First-principles data

| Compound | Space group | System | Functional | Remark | Result |
|---|---|---|---|---|---|
| WMo3Se6Te2 | P-6m2 | neutral tungsten-on-molybdenum antisite (W(Mo)) (site 1 of 2), supercell of 36 atoms | DD-RSH-CAM | - | computed largest energy gap near the Fermi level 0.969 eV; computed energy gap between occupied and unoccupied states 0.969 eV |
| BaCuSi | P2_13 | - | DFT (PBEsol) | - | frequency of the lowest Γ-point optical mode (negative values denote imaginary frequencies) 63.72 cm-1 |
| Sc4RuCo | I422 | (100) surface, 12.5 Å film | HSE06 hybrid DFT | - | computed VBM–CBM gap 0.00 eV |
| HfTiSnSe2S4 | Cm | - | rev-vdW-DF2 | doubtful: the gap is so narrow that the bands may be inverted | electron effective mass m* 0.74 m_e |
| CaRu2C2 | I4/mmm | - | r2SCAN meta-GGA | - | electronic DOS in a window of about ±0.2 eV centered on the Fermi energy 0.354 states/eV per atom |
| MgScGa(10-10) surface | P6_3/mmc | 4.1 Å thin film | optB88-vdW | - | WF 3.52 eV |
| Ba2Bi2O2Se3 | C2/m | germanium substituting for bismuth (Ge(Bi)), 1/6 substitution | r2SCAN meta-GGA | - | lattice constant a 14.00 Å; unit-cell edge length b 4.167 Å; unit-cell edge length c 9.953 Å; d_avg (doped site to nearest atom) 1.776 Å; change in cell volume per atom -1.303 % |
| Mn5Si3-type Zr5Si3 | P6_3/mcm | calcium substituting for zirconium (Ca(Zr)) (8-fold site), 10% Ca substitution | r2SCAN+SOC | - | electronic DOS in a window of about ±0.4 eV centered on the Fermi energy 0.533 states/eV per atom |
| AsOF | Pna2_1 | neutral fluorine vacancy (V(F)), 24-site supercell, all Δμ = 0 relative to the elemental phases | DFT-LDA | doubtful: it includes the strain energy of another functional's geometry | formation energy E_f 4.50 eV |
| Mo12IrNiAl2 | Pmm2 | neutral aluminum vacancy (V(Al)) (site 1 of 2), 32-site supercell, all Δμ = 0 relative to the elemental phases | BEEF-vdW | doubtful: it includes the strain energy of another functional's geometry | formation energy E_f 3.70 eV |
| ordered Sc0.5Ga0.5N(010) surface | C2/m | 7.7 Å thin film | HSE06 hybrid DFT | doubtful: the cell's symmetry or starting geometry may have kept it from a lower structure | electron affinity 3.20 eV |
| Ti2CrTa3C6 | C2/m | - | DFT (PBEsol) | - | lattice constant a 15.86 Å; unit-cell edge length b 3.093 Å; unit-cell edge length c 5.284 Å |
| SrLaCuTe3 | P2_1/m | - | r2SCAN+D3(BJ)-ATM | - | computed min. direct gap 0.650 eV |
| W3SnS7Se | P3m1 | neutral sulfur vacancy (V(S)) (site 3 of 7), supercell of 36 atoms | GFN1-xTB (tight binding) | doubtful: it relaxed to a cell whose proportions differ from the given one's by over 8% | electronic DOS in a window of about ±0.4 eV centered on the Fermi energy 0.030 states/eV per atom |
| SrPdAl3 | I4mm | - | r2SCAN+rVV10 | - | electronic DOS in a window of about ±0.2 eV centered on the Fermi energy 0.416 states/eV per atom |
| Fe6BGe2 | P-62m | neutral Fe-on-Ge antisite, 27-atom cell | DFT (PBEsol) | - | average outward relaxation of the first-neighbor shell around the defect 0.006 Å; maximum atomic displacement in the host lattice 0.199 Å |
| Fe7Ni2 | - | (0001) slab, ~7 Å slab cut parallel to the {111} planes of the cubic parent structure | optPBE-vdW | - | electronic DOS in a window of about ±0.2 eV centered on the Fermi energy 1.246 states/eV per atom; spin polarisation of the electronic states near the Fermi level -60.74 %; largest local spin magnetic moment μ_spin 2.746 Bohr magnetons |
| BaGeP2(110) surface | I-42d | 10.2 Å thin film | r2SCAN+SOC | doubtful: it includes the strain energy of another functional's geometry | surface energy 0.48 J m-2 |
| Sb3AsTe3 | C2/m | - | r2SCAN+D3(BJ) | - | electronic DOS in a window of about ±0.4 eV centered on the Fermi energy 0.151 states/eV per atom |
| LaRhCuZn | R3m | neutral Rh-on-La antisite, 32-atom cell | r2SCAN meta-GGA | - | electronic DOS in a window of about ±0.4 eV centered on the Fermi energy 0.482 states/eV per atom |
| NbWS2Te2 | - | neutral W vacancy in a sheet, 36-atom cell, from the pure elements | HSE06 hybrid DFT | doubtful: it includes the strain energy of another functional's geometry | formation energy E_f 3.25 eV |
| MoCo3 | Pmmn | (100) surface, 6.0 Å film | DFT (PBEsol) | - | net magnetic moment μ 0.51 Bohr magnetons per atom |
| NbW2MoCo8 | P-4m2 | neutral cobalt vacancy (V(Co)) (site 2 of 2), 24-site supercell, all Δμ = 0 relative to the elemental phases | PET-OMat-S (machine-learned potential) | - | formation energy E_f 1.41 eV |
| ordered Ga0.5Al0.5N(010) surface | Pna2_1 | 15.7 Å thin film | DFT-LDA | - | electron affinity 3.55 eV |
| AcZnPO(100) surface | P4/nmm | 14.3 Å thin film | HSE06 hybrid DFT | - | electron affinity 2.36 eV |
| WPt5 | R32 | neutral W-on-Pt antisite (next to 9 Pt and 3 W), 24-atom cell, Pt-rich | r2SCAN meta-GGA | - | formation energy E_f 1.37 eV |
| Ga3AlP2Sb2 | Amm2 | neutral gallium vacancy (V(Ga)) (site 1 of 2), supercell of 32 atoms | r2SCAN+SOC | - | computed energy gap between occupied and unoccupied states 0.000 eV |
| Sc4AgIn2Ga | R-3m | - | r2SCAN meta-GGA | - | E_form -0.50 eV per atom |
| IrRh | Pmmn | - | DFT-LDA | doubtful | average vF 4.766 10⁵ m/s |
| magnesium indium selenide | I-42m | sulfur substituting for selenium (S(Se)), 12.5% S substitution | DD-RSH-CAM | doubtful: differences from other cells or methods may come from unequal k-meshes, smearings or other settings | computed largest energy gap near the Fermi level 2.458 eV; computed energy gap between occupied and unoccupied states 2.458 eV |
| InAlNSb(11-20) surface | P3m1 | 7.8 Å thin film | r2SCAN meta-GGA | - | surface energy 0.18 J m-2 |
| orthorhombic magnesium germanium nitride | - | bismuth substituting for germanium (Bi(Ge)), 1/8 substitution | SCAN+rVV10 | doubtful: it includes the strain energy of another functional's geometry | substitutional energy 4.58 eV |